First-principles data

In on Ti's site in rock-salt TiN (Fm-3m) was studied in GGA-PBEsol (remark: not checked against measurements), where its defect relaxation volume equals 6.9 Å³, its strain derivative of the formation energy under tensile biaxial strain in the (001) plane equals -206 meV/% and its ∂E_form/∂ε for [100] uniaxial loading with free lateral relaxation, tensile strain positive equals -86 meV/%.

Substitutional Ag in α-aluminum was studied in GGA-PBEsol (remark: this method missed its lab check), where its defect relaxation volume equals 0.2 Å³, its strain derivative of the formation energy under tensile biaxial strain in the (111) plane equals -1 meV/% and its ∂E_form/∂ε for [100] uniaxial loading with free lateral relaxation, tensile strain positive equals 0 meV/%.

Within DD-r²SCAN, substitutional P on the O site in magnesium oxide (No. 225) (global-minimum configuration found for each charge state) (remark: not checked against measurements) is found to have a relaxation volume ΔV_rel of the +1 charge state, Fermi energy at the valence band edge of 18.5 Å³ and a ΔV_rel (q = +1, EF = EC) of 28.9 Å³.

Within DD-r²SCAN, Ga on N's site in wurtzite GaN (P63mc) (in its lowest form at each charge) (remark: not checked against measurements) is found to have a relaxation volume ΔV_rel of the -1 charge state, Fermi energy at the valence band edge of 19.5 Å³, a ΔV_rel (q = -1, EF = EC) of 13.4 Å³, a slope of defect formation energy vs. (001) biaxial tensile strain, charge state -1, Fermi level at VBM of -298 meV/%, a dE_f/dε for uniaxial stress ∥ [100] (ε > 0 in tension, q = -1, EF = E_VBM, min. over orientations) of -128 meV/% and a max. dE_f/dε over orientations (uniaxial stress ∥ [100], tensile ε > 0, q = -1, EF = E_VBM) of -86 meV/%.